Simulation summary

crystal, space group, case, method, remark, result
CsRb₃Sr₂Ca₂As₄, Fmm2, at a pressure of 1 GPa, HSE06 hybrid DFT, -, computed bandgap 1.9 eV
Sc₄Pt₄Bi₃Sb, P4̄3m, -, SCAN, doubtful: it includes the strain energy of another functional's geometry, mixing energy relative to ScPtSb and ScPtBi in the F4̄3m structure 0.983 meV atom⁻¹